DFT results

ZrNb₃Ge₂ (I4mm) by DFT-PBEsol -> density ρ 8.15 g cm⁻³, DOS(E_F) 0.46 per eV per atom
YNbN₂ (R3̄m) by DFT (r2SCAN) -> net spin moment 0.00 Bohr magnetons per atom
silicon phosphide (Cm) by DFT (r2SCAN) -> E_form -0.12 eV atom⁻¹; vs expt.: SiP (Cmc21): formation enthalpy = -15 kcal/mol
AlIr2O6 (Pnnm) by DFT (r2SCAN) -> E_form -1.54 eV atom⁻¹
CsPaI6 (R-3m) by r2SCAN+rVV10 -> mean atomic volume 47.6 Å^3/atom
NiAs-type scandium monotelluride by G₀W₀@r2SCAN -> hot-electron lifetime at 2 eV (G0W0) 1.6 fs, hot-electron inelastic mean free path at 2 eV calculated with G0W0 0.4 nm, hot-electron inelastic mean free path at 5 eV calculated with G0W0 0.6 nm, τ_h at 2 eV (G₀W₀) 15.8 fs, inelastic mean free path (IMFP) of 2 eV holes from G₀W₀ 7.4 nm
Ba2GaTaO6 (Fm-3m) by hybrid DFT (HSE06) -> mean atomic volume 13.0 Å^3/atom
FeHfTe (F4̄3m) by r2SCAN+rVV10 -> shear modulus 89 GPa, modulus of elasticity in tension 226 GPa
CuAu-type MgIn, (110) surface by r2SCAN+rVV10 -> WF 4.02 eV
Pt₂Ga₃ (P3̄m1) by DFT (r2SCAN) -> E_form -0.64 eV atom⁻¹
CrAlGe (Fdd2) by DFT (r2SCAN) -> net spin moment 0.00 Bohr magnetons per atom; vs expt.: CrAlGe (TiSi2 type, orthorhombic, Fddd): saturation moment per atom = 0.138 μB (5 K, Arrott plot)
AlSb₂O₆ (P4₂/mnm) by DFT (r2SCAN) -> net spin moment 0.00 Bohr magnetons per atom